PBEsol run on α-BiFeO₃, As on the Fe site, 1 in 8 (remark: doubtful: the moment doesn't fit the electron count, so bands are partly filled on this k-mesh) finished: cell spin magnetic moment = 4.75 Bohr magnetons, maximum local spin moment = 3.560 Bohr magnetons
PBEsol+SOC run on NpAs₂ (1 0 0) (space group P4/nmm), 9.8 Å film finished: net magnetic moment μ = 0.82 Bohr magnetons per atom
HSE06 run on CsVMo₂O₈ (101̄0) (space group P3̄m1), 9.8 Å film finished: ionization energy = 6.00 eV
HSEsol run on YScIr (0 0 1) (space group Pnma), 8.6 Å film finished: vacuum work function = 2.96 eV
MACE-MPA-0 (machine-learned potential) run on SrCu3Ge2 (space group C2/m) finished: volume = 18.2 Å3/atom
HSE06 run on Mg₂YAu (0 0 1) (space group Cmcm), 12.0 Å film finished: mean density of states in a window of roughly ±0.2 eV centred on EF = 0.551 states/eV per atom
PET-MAD-S 1.6 (machine-learned potential) run on Ba₂PbCaSe₃S (space group P1) finished: ΔHf = -1.95 eV per atom
r²SCAN run on BaZn₂Sb₂ (112̄0) (space group P3̄m1), 9.1 Å film finished: conduction band minimum below the vacuum level = 2.70 eV
LDA run on Sc₄GeTe₄ (1 1 0) (space group C2/m), 11.3 Å film (remark: doubtful: it includes the strain energy of another functional's geometry) finished: specific surface energy = 1.14 J m-2
PET-OMAD-S (machine-learned potential) run on Cd₄ZnTe₅ (space group I4̄) finished: elastic stiffness constant C44 = 21.73 GPa, Poisson's ratio (Voigt–Reuss–Hill average) = 0.332, longitudinal sound velocity vl (polycrystalline) = 3.274 km s⁻¹, polycrystalline shear wave velocity = 1.642 km s⁻¹, elastic Debye temperature θD = 171.2 K
r²SCAN run on Ge₂Sb₂SeTe₄ (space group Cm) finished: shortest interatomic distance d_min = 2.584 angstrom
PBEsol run on Sr₂Cr₃As₂O₂ (space group C2), Te on the As site, 1 in 8 finished: lattice constant a = 5.611 angstrom, b = 5.611 angstrom, c = 9.738 angstrom, mean dopant–neighbour distance over the 4 closest atoms = 2.617 angstrom, volume change per atom = 1.900 %
PBEsol run on Ga₃AlP₂Sb₂ (112̄0) (space group P3m1), 10.2 Å film finished: calculated Eg (direct) = 0.857 eV
rev-vdW-DF2+SOC run on PuOI (space group P4/nmm), 2D sheet, 2 layers finished: net magnetic moment μ = 1.55 Bohr magnetons per atom
HISS run on Pb₆Se₅Te (0 1 0) (space group C2/m), 19.6 Å film finished: ionization energy = 4.89 eV
r²SCAN run on Ba3Rh2BiO9 (space group P-3m1), neutral Ba vacancy (site 2 of 2), 30-atom cell finished: mean radial shift ⟨Δr⟩ of the defect's first neighbours (negative if inward) = 0.053 angstrom, max. displacement of host atoms = 0.155 angstrom
SCAN+rVV10 run on HfTa₄C₅ (1 1 0) (space group I4/m), 10.0 Å film (remark: doubtful: it includes the strain energy of another functional's geometry) finished: specific surface energy = 2.88 J m-2
r²SCAN run on Ba₂AgPd₃Zn₄ (space group C222) finished: ΔHf = -0.44 eV per atom
PBEsol run on BaNbO3 (space group P63/mmc), Sb substituting for Nb, 1 in 8 finished: mean density of states in a window of roughly ±0.4 eV centred on EF = 0.164 states/eV per atom
WC run on Mg3SnSTeSe2 (space group Cm) finished: volume = 23.2 Å3/atom
rVV10 run on BiSbSeTe₂ (space group R3̄m), 2D sheet, 2 layers finished: electron band mass = 0.08 m₀
r²SCAN run on Pb₆SSeTe₄ (space group P1), In on the Pb site (next to 2 S and 4 Te), 1 in 18 finished: ΔE_sub = 0.56 eV
OFR2 run on Hf₆VSb₂ (space group P6̄2m) finished: ΔHf = -0.35 eV per atom
WC run on Cr₄AgZnTe₈ (space group F4̄3m) finished: calculated electronic band gap = 0.00 eV
MACE-MPA-0 (machine-learned potential) run on Y₂ZrInC (space group P4/mmm), Zn on the In site, 1 in 6 finished: ΔE_sub = 1.18 eV
OFR2 run on BaSnZnSb₂ (space group Cmc2₁) finished: calculated electronic band gap = 0.00 eV
BLYP run on LaYIrGa (0 1 0) (space group Amm2), 10.4 Å film finished: mean density of states in a window of roughly ±0.2 eV centred on EF = 0.865 states/eV per atom
LDA run on YScTa₂Ir₄Sb₂P₂ (space group Pm) (remark: doubtful: it includes the strain energy of another functional's geometry) finished: ΔHf = -0.68 eV per atom
PBEsol run on Ca₂Ga₇Ge (space group P4̄m2), neutral Ga interstitial, 30-atom cell, from the pure elements finished: energy of formation = 1.88 eV
r²SCAN run on HfZr₂MoC₄ (space group R3m) finished: mean density of states in a window of roughly ±0.2 eV centred on EF = 0.221 states/eV per atom
r²SCAN run on BaPd2SnSb (space group P4/nmm) (remark: doubtful) finished: mean density of states in a window of roughly ±0.2 eV centred on EF = 0.463 states/eV per atom
r²SCAN run on Sc6InAlN8 (space group Cm) finished: lattice constant a = 13.79 angstrom, b = 3.165 angstrom, c = 10.44 angstrom